formula & case & theory & remark & result \\
\hline
amorphous indium gallium zinc oxide with an atomic ratio of In:Ga:Zn = 4:2:3 & O atom (bonded to 1 In and 2 Zn; 3.48 Å from the defect) at an O vacancy (charge 0; the missing O was bonded to 3 In; nearest metals In at 1.6 Å, In at 2.0 Å, In at 2.2 Å, Ga at 3.0 Å and Zn at 3.2 Å) & r2SCAN & not checked against measurements; a learned potential made the glass; with the core hole its sign may differ & ΔE_B(O 1s, initial state) with respect to the pristine-film O average -0.39 eV; defect-induced initial-state shift in the O 1s binding energy of the same atom -0.20 eV \\
amorphous In-Zn oxide (In:Zn = 1:5) & O atom (bonded to 4 Zn; 2.96 Å from the defect) at an O vacancy holding two H (charge 0; as two H on metals; the missing O was bonded to 1 In and 3 Zn; nearest metals Zn at 2.0 Å, Zn at 2.1 Å, In at 2.4 Å, Zn at 2.6 Å and Zn at 2.6 Å) & r2SCAN & not checked against measurements; a learned potential made the glass; with the core hole its sign may differ & ΔE_B(O 1s, initial state) with respect to the pristine-film O average -0.17 eV; defect-induced initial-state shift in the O 1s binding energy of the same atom 0.09 eV \\
amorphous In-Ga-Zn oxide (In:Ga:Zn = 1:3:2) & O atom (bonded to 1 In, 1 Ga and 1 Zn; 3.49 Å from the defect) at interstitial H (charge -1; as a hydroxyl; nearest metals Ga at 2.4 Å, Zn at 2.5 Å, Zn at 2.5 Å, Zn at 2.7 Å and Ga at 2.7 Å) & r2SCAN & not checked against measurements; a learned potential made the glass; metals trap two of the electrons, and in HSE06 such forms are almost never as stable as charge +1; includes a lasting rearrangement of the glass; without the cell's charged background, about 0.2 eV higher per unit of positive charge; with the core hole its sign may differ & ΔE_B(O 1s, initial state) with respect to the pristine-film O average -0.67 eV; defect-induced initial-state shift in the O 1s binding energy of the same atom 0.17 eV \\
melt-quenched amorphous InGaZnO4 (quench rate 270 K/ps) & O atom (neighbours Ga at 1.83 Å (which has 4 O), Ga at 1.93 Å (5 O), Zn at 1.95 Å (4 O)), pristine, quenched model 4 & r2SCAN & not checked against measurements; a learned potential made the glass & ΔE_B(O 1s, initial state) with respect to the pristine-film O average 0.22 eV \\
amorphous In-Zn oxide (In:Zn = 1:3) & O atom (of a hydroxyl; neighbours Zn at 2.00 Å (which has 4 O), Zn at 2.17 Å (4 O), In at 2.33 Å (4 O); H at 0.977 Å; 0.98 Å from the defect) at interstitial H (charge -1; as a hydroxyl; nearest metals Zn at 2.4 Å, Zn at 2.5 Å, Zn at 2.6 Å, Zn at 2.6 Å and Zn at 2.7 Å) & r2SCAN & not checked against measurements; a learned potential made the glass; it may ionize in a larger cell; metals trap two of the electrons, and in HSE06 such forms are almost never as stable as charge +1; without the cell's charged background, about 0.2 eV higher per unit of positive charge; with the core hole its sign may differ & ΔE_B(O 1s, initial state) with respect to the pristine-film O average 0.44 eV; defect-induced initial-state shift in the O 1s binding energy of the same atom 0.11 eV \\
amorphous In-Ga-Zn oxide (In:Ga:Zn = 3:1:2) & O atom (bonded to 4 In; 3.18 Å from the defect) at an O vacancy (charge +2; the missing O was bonded to 3 In; nearest metals In at 2.1 Å, In at 2.2 Å, In at 2.6 Å, In at 2.7 Å and Zn at 3.6 Å) & r2SCAN & not checked against measurements; a learned potential made the glass; without the cell's charged background, about 0.2 eV higher per unit of positive charge; with the core hole its sign may differ & ΔE_B(O 1s, initial state) with respect to the pristine-film O average 0.23 eV; defect-induced initial-state shift in the O 1s binding energy of the same atom 0.16 eV \\
amorphous indium gallium zinc oxide with an atomic ratio of In:Ga:Zn = 1:1:4 & O atom (bonded to 3 In and 1 Zn; 3.14 Å from the defect) at an O vacancy (charge 0; the missing O was bonded to 2 In and 2 Zn; nearest metals In at 1.8 Å, In at 2.2 Å, Zn at 2.4 Å, Zn at 3.0 Å and Zn at 3.4 Å) & r2SCAN & not checked against measurements; a learned potential made the glass; it may ionize in a larger cell; with the core hole its sign may differ & ΔE_B(O 1s, initial state) with respect to the pristine-film O average -0.07 eV; defect-induced initial-state shift in the O 1s binding energy of the same atom 0.21 eV \\
In2O3 in the amorphous state & O atom (bonded to 4 In; 2.83 Å from the defect) at an O vacancy holding two H (charge +2; as one H on metal and a hydroxyl; the missing O was bonded to 4 In; nearest metals In at 1.9 Å, In at 2.2 Å, In at 2.3 Å, In at 2.5 Å and In at 3.7 Å) & r2SCAN & not checked against measurements; a learned potential made the glass; without the cell's charged background, about 0.2 eV higher per unit of positive charge; with the core hole its sign may differ & ΔE_B(O 1s, initial state) with respect to the pristine-film O average 0.14 eV; defect-induced initial-state shift in the O 1s binding energy of the same atom 0.20 eV \\
amorphous In-Ga-Zn oxide (In:Ga:Zn = 1:2:1) & O atom (of a hydroxyl; neighbours In at 2.17 Å (which has 6 O), In at 2.21 Å (6 O), In at 2.63 Å (5 O); H at 0.972 Å; 0.97 Å from the defect) at an O vacancy holding two H (charge +2; as one H on metal and a hydroxyl; the missing O was bonded to 2 In, 1 Ga and 1 Zn; nearest metals Zn at 2.0 Å, Ga at 2.1 Å, In at 2.5 Å, In at 2.9 Å and Ga at 3.2 Å) & r2SCAN & not checked against measurements; a learned potential made the glass; without the cell's charged background, about 0.2 eV higher per unit of positive charge; with the core hole its sign may differ & ΔE_B(O 1s, initial state) with respect to the pristine-film O average 0.83 eV; defect-induced initial-state shift in the O 1s binding energy of the same atom 1.16 eV \\
amorphous Ga-Zn oxide (Ga:Zn = 1:1) & O atom (bonded to 3 Ga; 3.85 Å from the defect) at interstitial H (charge -1; as H on metal; nearest metals Ga at 1.6 Å, Ga at 2.2 Å, Ga at 3.0 Å, Zn at 3.1 Å and Zn at 3.3 Å) & r2SCAN & not checked against measurements; a learned potential made the glass; usually not the lowest form at this charge; without the cell's charged background, about 0.2 eV higher per unit of positive charge; with the core hole its sign may differ & ΔE_B(O 1s, initial state) with respect to the pristine-film O average -0.11 eV; defect-induced initial-state shift in the O 1s binding energy of the same atom -0.05 eV \\
amorphous indium gallium zinc oxide with an atomic ratio of In:Ga:Zn = 1:1:2 & O atom (neighbours Ga at 1.84 Å (which has 4 O), Ga at 1.85 Å (3 O), In at 2.13 Å (6 O); 2.73 Å from the defect) at an O vacancy holding one H (charge +1; as H on metal; the missing O was bonded to 2 Ga and 1 Zn; nearest metals Ga at 1.8 Å, Ga at 2.1 Å, Ga at 3.2 Å, Zn at 3.4 Å and Zn at 3.4 Å) & r2SCAN & not checked against measurements; a learned potential made the glass; includes a lasting rearrangement of the glass; without the cell's charged background, about 0.2 eV higher per unit of positive charge; with the core hole its sign may differ & ΔE_B(O 1s, initial state) with respect to the pristine-film O average 0.13 eV; defect-induced initial-state shift in the O 1s binding energy of the same atom 0.41 eV \\
amorphous indium gallium zinc oxide with an atomic ratio of In:Ga:Zn = 10:1:1 & O atom (bonded to 3 In and 1 Zn; 2.61 Å from the defect) at interstitial H (charge -1; as H on metal; nearest metals In at 1.7 Å, In at 2.2 Å, Zn at 2.3 Å, Zn at 3.4 Å and In at 3.5 Å) & r2SCAN & not checked against measurements; a learned potential made the glass; usually not the lowest form at this charge; includes a lasting rearrangement of the glass; without the cell's charged background, about 0.2 eV higher per unit of positive charge; with the core hole its sign may differ & ΔE_B(O 1s, initial state) with respect to the pristine-film O average 0.07 eV; defect-induced initial-state shift in the O 1s binding energy of the same atom -0.28 eV \\
amorphous indium gallium zinc oxide with an atomic ratio of In:Ga:Zn = 2:1:1 & O atom (bonded to 1 In, 1 Ga and 1 Zn; 3.76 Å from the defect) at interstitial H (charge -1; as a hydroxyl; nearest metals Ga at 2.4 Å, Zn at 2.5 Å, In at 2.6 Å, Zn at 2.7 Å and Ga at 3.1 Å) & r2SCAN & not checked against measurements; a learned potential made the glass; metals trap two of the electrons, and in HSE06 such forms are almost never as stable as charge +1; includes a lasting rearrangement of the glass; without the cell's charged background, about 0.2 eV higher per unit of positive charge; with the core hole its sign may differ & ΔE_B(O 1s, initial state) with respect to the pristine-film O average 0.05 eV; defect-induced initial-state shift in the O 1s binding energy of the same atom 0.03 eV \\
amorphous In-Ga-O with In:Ga = 1:1 & O atom (bonded to 2 In and 2 Ga; 3.09 Å from the defect) at an O vacancy (charge 0; the missing O was bonded to 1 In and 2 Ga; nearest metals Ga at 1.6 Å, In at 2.2 Å, Ga at 3.1 Å, Ga at 3.7 Å and In at 3.8 Å) & r2SCAN & not checked against measurements; a learned potential made the glass; with the core hole its sign may differ & ΔE_B(O 1s, initial state) with respect to the pristine-film O average 0.03 eV; defect-induced initial-state shift in the O 1s binding energy of the same atom 0.02 eV \\
amorphous indium gallium zinc oxide with an atomic ratio of In:Ga:Zn = 4:1:1 & O atom (bonded to 2 In and 1 Ga; 3.71 Å from the defect) at an O vacancy holding two H (charge +2; as one H on metal and a hydroxyl; the missing O was bonded to 3 In and 1 Zn; nearest metals Zn at 1.9 Å, In at 2.1 Å, In at 2.2 Å, In at 2.4 Å and In at 3.6 Å) & r2SCAN & not checked against measurements; a learned potential made the glass; without the cell's charged background, about 0.2 eV higher per unit of positive charge; with the core hole its sign may differ & ΔE_B(O 1s, initial state) with respect to the pristine-film O average 0.53 eV; defect-induced initial-state shift in the O 1s binding energy of the same atom 0.51 eV \\
amorphous indium gallium zinc oxide with an atomic ratio of In:Ga:Zn = 5:1:6 & O atom (bonded to 3 In and 1 Zn; 3.69 Å from the defect) at an O vacancy (charge 0; the missing O was bonded to 2 In, 1 Ga and 1 Zn; nearest metals Ga at 1.6 Å, In at 1.8 Å, Zn at 2.3 Å, In at 2.7 Å and In at 3.5 Å) & r2SCAN & not checked against measurements; a learned potential made the glass; with the core hole its sign may differ & ΔE_B(O 1s, initial state) with respect to the pristine-film O average 0.04 eV; defect-induced initial-state shift in the O 1s binding energy of the same atom 0.00 eV \\